formula & system & theory & remark & site spin magnetisation (Voronoi-cell integration) [electrons] \\
\hline
silicon & Au–F complex (Au_Si–F_i), charge -1, spin 1/2, about Cs symmetry, nucleus: Si with 3 Si at 2.31 to 2.33 Å and 1 Au at 2.34 Å, 4.03 Å from the atom with the most spin, mean of 2 alike & r²SCAN on HSE06 geometries & sensitive to the k-mesh & 0.059 \\